DFT results

Crystal & System & Method & Quadrupole coupling eQVzz/h of ⁶⁹Ga [MHz] & Net spin on the atom (in its Voronoi cell) [electrons] \\
\hline
wurtzite GaN & missing N atom adjacent to a Mn-on-Ga substitution, charge +1, spin 2, about Cs symmetry, nucleus: Ga with 4 N at 1.94 to 1.98 Å, 3.25 Å from the atom with the most spin & DD-PBE0 on HSE06 geometries & 10.4 & 0.008 \\